Computed values

RbBi2 in Fd-3m
functional: r2SCAN+rVV10
interband imaginary permittivity ε″ at 3 eV: 1.6
interband imaginary permittivity ε″ at 5 eV: 5.9

tetragonal La$_{2}$RuGa$_{2}$Ge$_{4}$ in I4/mmm, No. 139
functional: r²SCAN
volume: 20.0 Å³ per atom